DFT results

Mg$_3$CaSe$_4$ (#8) (-3.6% uniaxial deformation along [010]) was studied in r²SCAN (remark: without LO-TO splitting), where its top zone-centre optical mode equals 310 1/cm.